PBE+D3(BJ) predicts that 3R-MoS2 (R3m) (at 4 GPa) has a volumetric change of -5.967 %.
PBEsol gives trigonal Sr$_{2}$VSnS$_{6}$ (P$\bar{3}$m1) (at 6 GPa) a volumetric change of -10.30 %.